| crystal | symmetry | case | theory | remark | result |
|---|---|---|---|---|---|
| Cu2O | Pn-3m | Pt on Cu's site | HSE06 | - | zero-phonon line for hole capture in charge state -1 1.16 eV; Franck-Condon shift dFC for capture of a hole by a center of charge -1 0.07 eV; photoluminescence peak energy for radiative recombination of a valence-band hole with the defect in charge state -1 1.09 eV; PL FWHM (300 K, hole capture, initial charge -1) 0.15 eV |
| zinc-blende SiC | - | Er dopant on a Si site | DD-RSH-CAM | this method missed its lab check on levels | zero-phonon line energy E_ZPL for capture of an electron by the defect with charge 0 1.37 eV; Franck–Condon shift for electron capture at charge 0 0.52 eV; average phonon energy for electron capture in charge state 0 71 meV; Huang–Rhys factor S (lower bound, electron capture, q = 0) 7.3; classical barrier for nonradiative electron capture in the 0 charge state 0.34 eV; emission peak energy for radiative electron capture in charge state 0 0.84 eV |
| bixbyite Dy2O3 | - | W dopant on a Dy site, Wyckoff 8a site, 6-fold coordinated by O, mean neighbour distance 2.28 Å | DD-RSH-CAM | - | zero-phonon line for hole capture in charge state +2 3.47 eV; Franck-Condon shift dFC for capture of a hole by a center of charge +2 1.14 eV; average phonon energy ⟨ħω⟩ for hole trapping at a defect of charge +2 79 meV; Huang–Rhys factor (lower bound) for hole capture in the +2 charge state 14.4; classical nonradiative hole-trapping barrier (defect charge +2 before capture) 1.18 eV; photoluminescence peak energy for radiative recombination of a valence-band hole with the defect in charge state +2 2.32 eV |
| B3 AlAs | - | Sr dopant on an Al site | HSE06 | not checked against measurements | zero-phonon line energy E_ZPL for capture of an electron by the defect with charge 0 1.29 eV; Franck–Condon shift for electron capture at charge 0 0.36 eV; average phonon energy for electron capture in charge state 0 28 meV; classical barrier for nonradiative electron capture in the 0 charge state 0.59 eV; emission peak energy for radiative electron capture in charge state 0 0.93 eV; emission FWHM at room temperature for electron capture in charge state 0 0.34 eV |
| MgAl2O4 spinel | Fd-3m | N on O's site | HSE06 | not checked against measurements | zero-phonon line energy E_ZPL for capture of an electron by the defect with charge 0 4.46 eV; Franck–Condon shift for electron capture at charge 0 1.54 eV; average phonon energy for electron capture in charge state 0 79 meV; Huang–Rhys factor S (lower bound, electron capture, q = 0) 19.5; classical barrier for nonradiative electron capture in the 0 charge state 1.39 eV; emission peak energy for radiative electron capture in charge state 0 2.92 eV |
| B-Nb2O5 | - | Na in an interstitial position | r2SCAN with HSE06 band edges | a lower state may be missing | zero-phonon line for hole capture in charge state 0 3.85 eV; Franck-Condon shift dFC for capture of a hole by a center of charge 0 0.70 eV; average phonon energy ⟨ħω⟩ for hole trapping at a defect of charge 0 90 meV; Huang–Rhys factor (lower bound) for hole capture in the 0 charge state 7.7; classical nonradiative hole-trapping barrier (defect charge 0 before capture) 3.54 eV; PL FWHM (300 K, hole capture, initial charge 0) 0.61 eV |
| InAl7N8 | Cm | Ni on Al's site, an ordered alloy, on the 2a site with 4 N neighbours at a mean 1.91 Å | HSE06 | this method missed its lab check on levels | zero-phonon line energy E_ZPL for capture of an electron by the defect with charge 0 2.70 eV; Franck–Condon shift for electron capture at charge 0 0.65 eV; average phonon energy for electron capture in charge state 0 84 meV; Huang–Rhys factor S (lower bound, electron capture, q = 0) 7.7; classical barrier for nonradiative electron capture in the 0 charge state 1.62 eV; emission peak energy for radiative electron capture in charge state 0 2.05 eV |
| α-Ga2O3 | - | Pt dopant on a Ga site | DD-RSH-CAM | a lower state may be missing | zero-phonon line for hole capture in charge state 0 4.50 eV; Franck-Condon shift dFC for capture of a hole by a center of charge 0 1.58 eV; average phonon energy ⟨ħω⟩ for hole trapping at a defect of charge 0 64 meV; Huang–Rhys factor (lower bound) for hole capture in the 0 charge state 24.7; classical nonradiative hole-trapping barrier (defect charge 0 before capture) 1.34 eV; photoluminescence peak energy for radiative recombination of a valence-band hole with the defect in charge state 0 2.92 eV |
| C | Fd-3m | interstitial Ni | r2SCAN with HSE06 band edges | a lower state may be missing | zero-phonon line energy E_ZPL for capture of an electron by the defect with charge +1 4.54 eV; Franck–Condon shift for electron capture at charge +1 0.47 eV; average phonon energy for electron capture in charge state +1 50 meV; Huang–Rhys factor S (lower bound, electron capture, q = +1) 9.6; classical barrier for nonradiative electron capture in the +1 charge state 8.71 eV; emission FWHM at room temperature for electron capture in charge state +1 0.42 eV |
| HfO2 | Pca21 | W on Hf's site | DD-RSH-CAM | - | zero-phonon line energy E_ZPL for capture of an electron by the defect with charge +2 3.57 eV; Franck–Condon shift for electron capture at charge +2 0.98 eV; average phonon energy for electron capture in charge state +2 82 meV; Huang–Rhys factor S (lower bound, electron capture, q = +2) 12.0; classical barrier for nonradiative electron capture in the +2 charge state 1.71 eV; emission peak energy for radiative electron capture in charge state +2 2.59 eV |
| rock-salt MgO | - | As dopant on an O site | HSE06 | not checked against measurements | zero-phonon line for hole capture in charge state -1 3.33 eV; Franck-Condon shift dFC for capture of a hole by a center of charge -1 1.02 eV; average phonon energy ⟨ħω⟩ for hole trapping at a defect of charge -1 70 meV; Huang–Rhys factor (lower bound) for hole capture in the -1 charge state 14.4; classical nonradiative hole-trapping barrier (defect charge -1 before capture) 1.32 eV; photoluminescence peak energy for radiative recombination of a valence-band hole with the defect in charge state -1 2.31 eV |
| CuAu-ordered GaAlAs2 | P-4m2 | Rh dopant on a Ga site, ordered phase of the alloy | DD-RSH-CAM | - | zero-phonon line energy E_ZPL for capture of an electron by the defect with charge 0 1.29 eV; Franck–Condon shift for electron capture at charge 0 0.17 eV; average phonon energy for electron capture in charge state 0 30 meV; Huang–Rhys factor S (lower bound, electron capture, q = 0) 5.7; classical barrier for nonradiative electron capture in the 0 charge state 1.85 eV; emission peak energy for radiative electron capture in charge state 0 1.12 eV |
| cristobalite-like GeSe2 | I-42d | La dopant on a Ge site | DD-RSH-CAM | a charge may not be stable; this method missed its lab check on levels | zero-phonon line energy E_ZPL for capture of an electron by the defect with charge 0 1.85 eV; Franck–Condon shift for electron capture at charge 0 0.87 eV; average phonon energy for electron capture in charge state 0 17 meV; Huang–Rhys factor S (lower bound, electron capture, q = 0) 51.7; classical barrier for nonradiative electron capture in the 0 charge state 0.27 eV; emission peak energy for radiative electron capture in charge state 0 0.98 eV |
| beta-MoSi2 | P6222 | interstitial B | DD-RSH-CAM | an unsure finite-size correction; a lower state may be missing; a charge may not be stable; this method missed its lab check on levels | zero-phonon line for hole capture in charge state +2 0.20 eV; Franck-Condon shift dFC for capture of a hole by a center of charge +2 0.08 eV |
| YAG (Y3Al5O12) | Ia-3d | Mo on Y's site | DD-RSH-CAM | - | zero-phonon line for hole capture in charge state 0 4.61 eV; Franck-Condon shift dFC for capture of a hole by a center of charge 0 1.42 eV; average phonon energy ⟨ħω⟩ for hole trapping at a defect of charge 0 61 meV; Huang–Rhys factor (lower bound) for hole capture in the 0 charge state 23.2; classical nonradiative hole-trapping barrier (defect charge 0 before capture) 1.78 eV; photoluminescence peak energy for radiative recombination of a valence-band hole with the defect in charge state 0 3.19 eV |
| Si2ON2 | Cmc21 | Rh dopant on a Si site | DD-RSH-CAM | - | zero-phonon line energy E_ZPL for capture of an electron by the defect with charge 0 4.61 eV; Franck–Condon shift for electron capture at charge 0 1.09 eV; average phonon energy for electron capture in charge state 0 93 meV; classical barrier for nonradiative electron capture in the 0 charge state 2.86 eV; emission peak energy for radiative electron capture in charge state 0 3.52 eV; emission FWHM at room temperature for electron capture in charge state 0 0.77 eV |
| cubic BAs | F-43m | C in an interstitial position | DD-RSH-CAM | a lower state may be missing; a charge may not be stable; this method missed its lab check on levels | zero-phonon line for hole capture in charge state -1 1.01 eV; Franck-Condon shift dFC for capture of a hole by a center of charge -1 0.23 eV; average phonon energy ⟨ħω⟩ for hole trapping at a defect of charge -1 43 meV; Huang–Rhys factor (lower bound) for hole capture in the -1 charge state 5.4; classical nonradiative hole-trapping barrier (defect charge -1 before capture) 0.65 eV; photoluminescence peak energy for radiative recombination of a valence-band hole with the defect in charge state -1 0.78 eV |
| zinc-blende AlP | F-43m | Na dopant on an Al site | DD-RSH-CAM | - | zero-phonon line energy E_ZPL for capture of an electron by the defect with charge -1 1.18 eV; Franck–Condon shift for electron capture at charge -1 0.30 eV; average phonon energy for electron capture in charge state -1 40 meV; Huang–Rhys factor S (lower bound, electron capture, q = -1) 7.5; classical barrier for nonradiative electron capture in the -1 charge state 0.66 eV; emission peak energy for radiative electron capture in charge state -1 0.88 eV |
| zinc-blende CdS | F-43m | Cr in an interstitial position | r2SCAN with HSE06 band edges | a lower state may be missing | zero-phonon line for hole capture in charge state +1 1.05 eV; Franck-Condon shift dFC for capture of a hole by a center of charge +1 0.43 eV; average phonon energy ⟨ħω⟩ for hole trapping at a defect of charge +1 26 meV; Huang–Rhys factor (lower bound) for hole capture in the +1 charge state 16.5; classical nonradiative hole-trapping barrier (defect charge +1 before capture) 0.23 eV; PL FWHM (300 K, hole capture, initial charge +1) 0.37 eV |
| h-BN | P63/mmc | interstitial Au | DD-RSH-CAM | a lower state may be missing; this method missed its lab check on levels | zero-phonon line for hole capture in charge state 0 4.24 eV; Franck-Condon shift dFC for capture of a hole by a center of charge 0 1.12 eV; average phonon energy ⟨ħω⟩ for hole trapping at a defect of charge 0 89 meV; classical nonradiative hole-trapping barrier (defect charge 0 before capture) 2.17 eV; photoluminescence peak energy for radiative recombination of a valence-band hole with the defect in charge state 0 3.12 eV; PL FWHM (300 K, hole capture, initial charge 0) 0.77 eV |
| In3AlAs4 | P-43m | Na dopant on an In site, ordered phase of the alloy | HSE06 | may be too deep; a charge may not be stable | zero-phonon line energy E_ZPL for capture of an electron by the defect with charge -1 0.56 eV; Franck–Condon shift for electron capture at charge -1 0.27 eV; average phonon energy for electron capture in charge state -1 20 meV; Huang–Rhys factor S (lower bound, electron capture, q = -1) 13.6; classical barrier for nonradiative electron capture in the -1 charge state 0.08 eV; emission peak energy for radiative electron capture in charge state -1 0.29 eV |
| rutile TiO2 | P42/mnm | Ir on Ti's site | HSE06 | - | zero-phonon line energy E_ZPL for capture of an electron by the defect with charge +1 1.87 eV; Franck–Condon shift for electron capture at charge +1 0.68 eV; average phonon energy for electron capture in charge state +1 84 meV; Huang–Rhys factor S (lower bound, electron capture, q = +1) 8.1; classical barrier for nonradiative electron capture in the +1 charge state 0.52 eV; emission peak energy for radiative electron capture in charge state +1 1.19 eV |
| wurtzite BeO | P63mc | interstitial Zn | HSE06 | a lower state may be missing; the guest may have taken a host atom's site; this method missed its lab check on levels | zero-phonon line for hole capture in charge state +1 5.65 eV; Franck-Condon shift dFC for capture of a hole by a center of charge +1 1.75 eV; photoluminescence peak energy for radiative recombination of a valence-band hole with the defect in charge state +1 3.90 eV; PL FWHM (300 K, hole capture, initial charge +1) 0.98 eV |
| molybdenite (MoS2) | P63/mmc | Pt dopant on a Mo site | r2SCAN+rVV10 with HSE06 band edges | - | zero-phonon line energy E_ZPL for capture of an electron by the defect with charge 0 0.74 eV; Franck–Condon shift for electron capture at charge 0 0.16 eV; average phonon energy for electron capture in charge state 0 24 meV; Huang–Rhys factor S (lower bound, electron capture, q = 0) 6.6; classical barrier for nonradiative electron capture in the 0 charge state 0.54 eV; emission FWHM at room temperature for electron capture in charge state 0 0.22 eV |